Calculated properties

At the GGA-PBEsol level, F6 Sb1 Tl1 (No. 166) (remark: without LO-TO splitting) shows a highest Γ-point phonon frequency of 605 cm^-1.
At the LDA (VWN) level, Hf1 S2 Te2 Zr1 (No. 164) (+0.5% biaxial strain parallel to (0001)) shows a DOS within ~0.2 eV of EF of 0.329 states/eV per atom.
At the HSE level, the thallium lead sulfide Tl2Pb2S3 (No. 12) (+2% biaxial strain parallel to (001)) shows a computed smallest direct gap of 1.320 eV.
According to PET-OMat-S (machine-learned potential), the rubidium potassium indium chloride RbK2InCl4 (No. 10) (-0.75% biaxial strain parallel to (001)) has an average volume per atom of 33.8 Å³/atom.
At the GGA-PBEsol level, N5 P1 Sc2 Si2 Sr2 (No. 1) shows a Debye temperature (elastic) of 494.2 K.
According to PET-OMat-S (machine-learned potential), the gold indium antimonide Au3InSb2 (No. 139) has an average volume per atom of 23.9 Å³/atom.
At the PET-MAD-S 1.6 (machine-learned potential) level, Hf2Ge (I4/mcm) (+1% uniaxial strain along [110]) (remark: without LO-TO splitting) shows a highest Γ-point phonon frequency of 234 cm^-1.
According to HSE, Ni4MgSb (C2/m) (on the lattice of Ni4ZnSb) has a DOS within ~0.2 eV of EF of 0.382 states/eV per atom.
According to HSE, the cadmium manganese tin oxide CdMn2SnO6 (No. 146) (keeping the ZnMn2SnO6 lattice) has a largest on-site spin moment of 4.266 Bohr magnetons.
According to r²SCAN, Ag2In2Se3S (C2) has a reciprocal of the direction-averaged inverse hole effective mass of 0.213 m0, a frequency of the highest optical mode at Γ in the computed cell of 302.5 cm^-1 and a mixing energy relative to AgInSe2 and AgInS2 in the I-42d structure of 1.228 meV per atom.
At the GGA-PBEsol level, TlHgInCl6 (P312) shows an average electron effective mass of 0.64 m0.
At the LDA level, Nb1 S2 Se2 Sn1 (No. 164) shows a DOS within ~0.2 eV of EF of 0.347 states/eV per atom.
At the HSE level, Ag2 Ge1 Hg1 Te4 (No. 121) (+0.5% biaxial strain parallel to (100)) shows an average volume per atom of 32.5 Å³/atom.
At the GGA-PBEsol level, the calcium lutetium sulfide CaLuS2 (No. 166) shows a Debye temperature (elastic) of 376.3 K.
According to HSE, Al2 N1 P1 (No. 26) (at 12 GPa) has a computed band gap Eg of 1.50 eV.
According to SCAN+rVV10, W2MoS5Se (Cm) has an average volume per atom of 18.5 Å³/atom.
According to GGA-PBEsol, B1 Hf4 N3 (No. 221) has an electrical resistivity at 300 K of 17.8 μΩ·cm.
According to GGA-PBEsol, Nb2GaAl3 (R-3m) has a ΔHf of -0.27 eV atom⁻¹.
According to r²SCAN, YCoH6 (R-3m) has a ΔHf of -0.41 eV atom⁻¹.
According to SevenNet-l3i5 (machine-learned potential), Au2AgBi3In2 (C222) (remark: doubtful: it relaxed to a cell whose proportions differ from the given one's by over 8%) has a ΔHf of 0.04 eV atom⁻¹.
According to GGA-PBEsol, the cesium rubidium aluminum fluoride Cs2RbAlF6 (No. 148) (keeping the Cs2RbRhF6 lattice) has a static dielectric constant ε0 of 12.2.
At the PET-OMAD-S (machine-learned potential) level, Ag3 O4 P1 (No. 164) ([11-20] axis strained by +1%, remaining dimensions unchanged) (remark: without LO-TO splitting) shows a highest Γ-point phonon frequency of 964 cm^-1.
At the SevenNet-0 (machine-learned potential) level, the rubidium gold sulfide RbAu3S2 (No. 164) (remark: without LO-TO splitting) shows a highest Γ-point phonon frequency of 331 cm^-1.
At the HSE level, intermetallic ZrWMo2 (No. 225) (remark: doubtful: it includes the strain energy of another functional's geometry) shows a ΔHf of 0.03 eV atom⁻¹.
According to LDA, TiMoCN (P31m) (on the lattice of HfMoCN) has a computed band gap Eg of 0.00 eV.
At the TPSS level, Fr2CuAgTiS4 (C222) (-1% uniaxial strain along [010]) shows a computed band gap Eg of 1.69 eV.
According to GGA-PBEsol, the lithium tin oxide Li2SnO3 (No. 65) (-1.2% [100] uniaxial strain) has a lowest zone-center optical phonon frequency (negative if imaginary) of 213.3 cm^-1.
At the r²SCAN level, ScIn3O6 (Pmn21) (remark: doubtful: the cell and its end members may not have kept one structure) shows a mixing energy relative to Sc2O3 and In2O3 in the Pnma structure of 0.247 meV per atom.
At the GGA-PBEsol level, VFeSb (P63/mmc) (+1.5% uniaxial strain along [1-100]) shows an average strain perpendicular to the loading direction of -0.538 %.
At the BLYP level, intermetallic BaLaAu2Zn2 (No. 164) shows a DOS within ~0.2 eV of EF of 0.637 states/eV per atom.
According to PET-OMat-S (machine-learned potential), Ag2CuSnS4 (Fmm2) has a ΔHf of -0.23 eV atom⁻¹.
According to HSE, the magnesium cadmium sulfide MgCd3S4 (No. 160) (-3% biaxial strain parallel to (10-10)) has a computed band gap Eg of 2.41 eV.